According to r2SCAN+rVV10, the (011) facet of FeTaSb<sub>7</sub>(BF<sub>4</sub>)<sub>7</sub>F<sub>36</sub> in No. 6 (remark: perhaps lowered by a distortion) has a γ<sub>surf</sub> of 0.2 J/m^2.
According to r2SCAN meta-GGA, the (001) surface of Be2GeSiN4 in I-42m has a γ<sub>surf</sub> of 2.7 J/m^2.
At the GGA-PBEsol level, the (112) facet of MgPt<sub>4</sub>Sn<sub>7</sub> in No. 121 shows a γ<sub>surf</sub> of 0.7 J/m^2.
According to r2SCAN+rVV10, the (100) surface of Sr16Ge3As2Te7 in P1 (remark: may be polar) has a γ<sub>surf</sub> of 0.6 J/m^2.
At the r2SCAN+rVV10 level, the (11-20) facet of NaAcTeSe in No. 160 shows a γ<sub>surf</sub> of 0.8 J/m^2.
At the r2SCAN meta-GGA level, the (201) facet of YNi<sub>4</sub>As<sub>2</sub> in No. 136 (ISPIN = 1) shows a γ<sub>surf</sub> of 1.5 J/m^2.
According to r2SCAN meta-GGA, the (101) surface of TlBa6Lu2Ta3O18 in I4/m (remark: may be polar) has a γ<sub>surf</sub> of 1.3 J/m^2.
According to r2SCAN meta-GGA, the (201) surface of Li3Ag2AuGa4Al2O12 in C2/m has a γ<sub>surf</sub> of 1.1 J/m^2.
At the r2SCAN+rVV10 level, Ag₂HgSnTe₂Se₂ (100) in C2 shows a γ<sub>surf</sub> of 0.3 J/m^2.
According to r2SCAN meta-GGA, the (110) facet of Si<sub>3</sub>O<sub>3</sub>N<sub>2</sub> in No. 46 has a γ<sub>surf</sub> of 2.1 J/m^2.
At the r2SCAN meta-GGA level, the (0001) surface of Hf2PbN in P63/mmc shows a γ<sub>surf</sub> of 0.9 J/m^2.
According to r2SCAN meta-GGA, the (311) facet of KNa<sub>7</sub> in No. 225 has a γ<sub>surf</sub> of 0.2 J/m^2.
According to r2SCAN meta-GGA, the (0001) facet of Mg<sub>3</sub>Mo<sub>4</sub>N<sub>8</sub> in No. 194 has a γ<sub>surf</sub> of 2.2 J/m^2.
At the r2SCAN meta-GGA level, the (001) facet of SrCa<sub>2</sub>Ni<sub>3</sub>Ir<sub>3</sub> in No. 5 shows a γ<sub>surf</sub> of 0.9 J/m^2.
At the DFT-LDA level, the (10-10) facet of WC-type MoC shows a γ<sub>surf</sub> of 3.4 J/m^2.
According to r2SCAN meta-GGA, the (10-10) facet of Ge<sub>2</sub>SiN<sub>4</sub> in No. 148 has a γ<sub>surf</sub> of 1.8 J/m^2.
At the r2SCAN meta-GGA level, the (120) surface of Pb2TiO2F4 in Aea2 shows a γ<sub>surf</sub> of 0.6 J/m^2.
According to r2SCAN meta-GGA, the (11-21) surface of SrPd5 in P6/mmm has a γ<sub>surf</sub> of 1.4 J/m^2.
According to r2SCAN+rVV10, the (101) surface of CsRbCd2Cl6 in Pmn21 has a γ<sub>surf</sub> of 0.4 J/m^2.
According to r2SCAN+rVV10, the (012) facet of CuHgTeI in No. 51 has a γ<sub>surf</sub> of 0.3 J/m^2.
At the r2SCAN meta-GGA level, the (100) surface of HgBeSiO4 in I-4 (remark: may be polar) shows a γ<sub>surf</sub> of 1.9 J/m^2.
According to r2SCAN meta-GGA, the (100) facet of ThTaN<sub>3</sub> in No. 62 has a γ<sub>surf</sub> of 1.5 J/m^2.
According to r2SCAN+rVV10, the (10-1) facet of Pa<sub>3</sub>BrO<sub>8</sub> in No. 12 has a γ<sub>surf</sub> of 0.7 J/m^2.
According to r2SCAN meta-GGA, the (0001) facet of Nb<sub>2</sub>CSe<sub>2</sub> in No. 164 has a γ<sub>surf</sub> of 0.0 J/m^2.
According to r2SCAN meta-GGA, the (01-1) facet of Y<sub>5</sub>TaWO<sub>12</sub> in No. 2 has a γ<sub>surf</sub> of 1.0 J/m^2.
According to r2SCAN meta-GGA, the (012) surface of BaSr3Ag4 in Pm has a γ<sub>surf</sub> of 0.5 J/m^2.
According to DFT-LDA, the (0001) facet of Sb<sub>7</sub>Te in No. 156 has a γ<sub>surf</sub> of 0.2 J/m^2.
At the r2SCAN+rVV10 level, the (010) surface of BaNiO2 in Cmcm (no spin) shows a γ<sub>surf</sub> of 0.8 J/m^2.
At the r2SCAN meta-GGA level, the (110) facet of Zr<sub>6</sub>Pd<sub>2</sub>Hg in No. 139 shows a γ<sub>surf</sub> of 1.8 J/m^2.
At the r2SCAN meta-GGA level, the (201) facet of Mg<sub>2</sub>NiO<sub>4</sub> in No. 65 (ISPIN = 1) shows a γ<sub>surf</sub> of 1.2 J/m^2.
Experiment gives TiO2 (brookite, Pbca) a mean surface energy of 1 J/m² (calorimetry). According to r2SCAN meta-GGA, the (210) facet of orthorhombic-I TiO<sub>2</sub> has a γ<sub>surf</sub> of 1.1 J/m^2.
According to r2SCAN meta-GGA, the (010) surface of CrSn6Ge6Te13 in P1 has a γ<sub>surf</sub> of 0.2 J/m^2.